DFT results

[PET-OMAD-S (machine-learned potential)] monoclinic ordered Sn0.4Si0.2Ge0.4 (space group Cm): softest optical mode frequency at q = 0 (negative if unstable) = 37.75 cm⁻¹
[EAM (force field)] rhombohedral Al6 Co1 Pt1 (space group R3m) (remark: doubtful: it relaxed to a cell whose proportions differ from the given one's by over 8%): softest optical mode frequency at q = 0 (negative if unstable) = 41.70 cm⁻¹
[PET-OMat-S+D3(BJ) (machine-learned potential)] triclinic C23H11F5O2S2 (space group P-1), at 1 GPa: softest optical mode frequency at q = 0 (negative if unstable) = 40.15 cm⁻¹
[PET-OMat-S (machine-learned potential)] LaCoSiP (space group P4/nmm): softest optical mode frequency at q = 0 (negative if unstable) = 67.43 cm⁻¹